Computed values

## rutile TiO2, without spin polarization
r2SCAN+rVV10 results
formation energy per atom: -3.39 eV per atom
lab value: TiO2 (rutile, P42/mnm): formation enthalpy -945 kJ/mol (298 K)

## Ba2Sr2Bi2S [I4/mmm]
r2SCAN+rVV10 results
formation energy per atom: -1.52 eV per atom

## SrZrGeO5 [C2/c]
r2SCAN+rVV10 results
formation energy per atom: -3.04 eV per atom

## CaSn(BO3)2 [R-3]
r²SCAN results
formation energy per atom: -2.63 eV per atom